{"formula": "hexagonal Mg3CuAl3Si2", "sg": "P-62m", "xc": "rSCAN", "theoretical band-gap energy [eV]": 0.0}
{"formula": "monoclinic Ca6Al2O", "sg": "C2/m", "xc": "r2SCAN-L", "theoretical band-gap energy [eV]": 0.0}
{"formula": "tetragonal Ta4N3", "sg": "I4/mmm", "xc": "optB88-vdW", "theoretical band-gap energy [eV]": 0.0}
{"formula": "rhombohedral SiCl3", "sg": "R-3", "case": "at a pressure of 8 GPa", "xc": "HSE06+D3", "theoretical band-gap energy [eV]": 5.8}
{"formula": "tetragonal NaGaSnO4", "sg": "I-4", "xc": "HSE06", "theoretical band-gap energy [eV]": 4.0}
{"formula": "monoclinic Li2Ga2Se3Te", "sg": "C2", "xc": "WC", "theoretical band-gap energy [eV]": 1.9}
{"formula": "trigonal ZrVBr6", "sg": "P-31m", "xc": "HISS", "theoretical band-gap energy [eV]": 3.1}
{"formula": "cubic HfFeIrIn", "sg": "F-43m", "case": "biaxially strained by -2.4% in the (110) plane", "xc": "HSE06", "remark": "doubtful", "theoretical band-gap energy [eV]": 0.5}